DFT results

crystal; system; method; remark; quadrupole coupling eQVzz/h of ⁷⁵As [MHz]; net spin on the atom (in its Voronoi cell) [electrons]
ZB gallium arsenide; nearest-neighbor B_{Ga}–Va_{As} pair, charge 0, spin 1/2, about Cs symmetry, nucleus: As with 4 Ga at 2.44 to 2.50 Å, 6.59 Å from the atom with the most spin, mean of 2 alike; PBEsol on HSE06 geometries; this charge is never the stable one; -22.3; 0.007